Computed values

Q: What does r2SCAN ΔSCF on HSE06 geometries give for an O atom (bonded to 3 Al at 1.76 to 1.89 Å; 2.3 Å from the defect's centre; 1.9 Å into the amorphous Al2O3 from the interface) at an O vacancy (charge 0; 0.1 Å into the amorphous Al2O3 from the interface) in a stack of a-HfO2-coated a-Al2O3 (remark: atoms' shifts narrowly missed their lab check; one small model of the interface; a lower structure may be missing)?
A: The change in the same atom's O 1s binding energy on introducing the defect is -0.37 eV.